Calculated properties

methylated amorphous SiO2 (a model of SiOCH), with 2.8 Si-CH3 and 1.4 OH per nm², bis(cyclopentadienyl)ruthenium adsorbed, 1.45 nm² cell
functional: transition-state theory on ωB97M-V//r²SCAN+rVV10
remark: not checked against measurements; one patch of a glass that a learned potential made; the slab may have a lower form
activation energy of non-dissociative desorption at 250 °C (Arrhenius): 0.69 eV
decadic logarithm of the molecular desorption rate constant in s⁻¹ at 150 °C: 8.3
decadic logarithm of the molecular desorption rate constant in s⁻¹ at 250 °C: 9.8
decadic logarithm of the molecular desorption rate constant in s⁻¹ at 350 °C: 10.9
decadic logarithm of the molecular desorption rate constant in s⁻¹ at 450 °C: 11.6